Computed values

The reaction Ru(C6H6)(chd) → Ru(C6H6)* + chd (Ru(C6H6)(chd) = (benzene)(1,3-cyclohexadiene)ruthenium) at a full inhibitor layer of (dimethylamino)trimethylsilane (bound by SiMe3(NMe2) + H* → SiC3H9* + C2H7N; 2.8 per nm²), less one molecule per cell, on a-SiO2 slab with 4.1 surface OH per nm² (1.45 nm² cell, gas at 10 Pa) was studied in transition-state theory on rev-vdW-DF2//r²SCAN+rVV10 (remark: not checked against measurements; no saddle was found; one patch of a glass that a learned potential made; the products lie above the transition state; the slab has a lower form; with estimated vibrations), where its lg(r_net / s⁻¹) per site, competing pathways excluded, T = 150 °C equals -32.3, its lg(r_net / s⁻¹) per site, competing pathways excluded, T = 250 °C equals -25.4 and its lg(r_net / s⁻¹) per site, competing pathways excluded, T = 350 °C equals -20.7.